Calculated properties

According to r2SCAN+rVV10, CaZnSb2 (I4/mmm) has an abs(CQ) for Zn of 3.77 MHz and a Zn NQR frequency ν_NQR (highest line) of 1.13 MHz.
According to DFT-r2SCAN, TaV2Ga2 (P4/mbm) has an abs(CQ) for V of 3.01 MHz, a V NQR frequency ν_NQR (highest line) of 0.609 MHz, an electric field gradient Vzz at Ga of 4.32 ×10²¹ V/m², an asymmetry parameter η of the Ga EFG tensor of 0.94, an abs(CQ) for Ga of 17.9 MHz and a Ga NQR frequency ν_NQR (highest line) of 10.2 MHz.